DFT results

## N₂ adsorbed on the Mo(110) surface with 2.3 preadsorbed EtCp ligands per nm², 1.75 nm² cell
optB88-vdW//rev-vdW-DF2 results
remark: the same calculation in rev-vdW-DF2 missed its lab check on clean surfaces; the clean surface's cell may differ in width
change in adsorption energy relative to the clean surface (positive = weaker binding): 0.27 eV